DFT results

Crystal & Case & Functional & Remark & Shortest In–P separation, defect charge +1 [Å] & Distance of the In atom from the lattice site, charge +1 [Å] & Shortest In–P separation, defect charge 0 [Å] & Distance of the In atom from the lattice site, charge 0 [Å] \\
\hline
c-boron phosphide & substitutional In impurity at the B site & HSE06 & this charge state isn't settled & 2.29 & 0.06 & 2.29 & 0.05 \\